Simulation summary

HSE06 on r2SCAN+rVV10 geometries run on 3.12 cat.% Ca-doped tetragonal ZrO₂ (P42/nmc) with 1.56% compensating plus 1.56% uncompensated vacancies on the O sites, 0 GPa, Zr₃₁CaO₆₂ quasirandom supercell, single configuration (remark: the same calculation in r2SCAN+rVV10 missed its lab check) finished: energy above the polar orthorhombic phase (Pca2_1) = 16.4 meV per formula unit
DFT-PBEsol run on monoclinic (P21/c) HfO2 with Nb on 3.12% of the cation sites and N on 1.56% of the anion sites, stress-free, one quasi-random Hf31NbO63N cell (remark: not checked against measurements) finished: energy above the polar orthorhombic phase (Pca2_1) = -64.7 meV per formula unit
r2SCAN+rVV10 run on monoclinic (P21/c) ZrO2 with Y on 12.5% of the cation sites, Si on 6.25% of the cation sites and compensating vacancies on 3.12% of the O sites, stress-free, one quasi-random Zr26Y4Si2O62 cell (remark: not checked against measurements; the monoclinic phase is strongly distorted) finished: energy above the polar orthorhombic phase (Pca2_1) = -0.3 meV per formula unit
DFT-r2SCAN run on tetragonal (P42/nmc) Hf0.25Zr0.75O2 with Ce on 6.25% of the cation sites, stress-free, one quasi-random Zr23Hf7Ce2O64 cell (remark: the same calculation in r2SCAN+rVV10 missed its lab check) finished: energy above the polar orthorhombic phase (Pca2_1) = 32.0 meV per formula unit